Computed values

| Compound | System | Method | Remark | BE(O 1s) relative to E_vac of the surface prior to adsorption (single-line experimental calibration) [eV] | XPS chemical shift of O 1s from the substrate component [eV] | Initial-state component of the O 1s binding energy shift with respect to the substrate line [eV] | ΔBE_final(O 1s) vs. substrate peak [eV] |
|---|---|---|---|---|---|---|---|
| OH-terminated α-cristobalite SiO2(101) bearing 4.9 single Si–OH groups per square nanometer | O atom (in CHCuO2; bonded to C and Cu; one of 2 alike) of the adsorbed product of the step O-Cu(hfac)* + HCOOH → O-Cu(O2CH)* + Hhfac (earlier: Cu(hfac)2 binds at O-H and loses hfac as Hhfac), θ = 0.61 nm⁻² | r2SCAN ΔSCF on r2SCAN+rVV10 geometries | its lab check passed, but had no case like this; the product may have lower forms | 537.88 | -0.10 | 0.37 | -0.47 |